Computed values

[r2SCAN] intermetallic Ba4CoAu (space group C2/m, no. 12): average distance from the Co site to its 6 nearest neighbors = 3.045 Å
[r2SCAN] intermetallic SrCoAl2 (space group P21/m, no. 11): average distance from the Co site to its 6 nearest neighbors = 2.464 Å
[r2SCAN] sodium aluminum cobalt oxide Na2AlCoO4 (space group P2/m, no. 10): average distance from the Co site to its 6 nearest neighbors = 1.946 Å
[PBEsol] intermetallic CoPt2Al4 (space group C2/m, no. 12): average distance from the Co site to its 6 nearest neighbors = 2.423 Å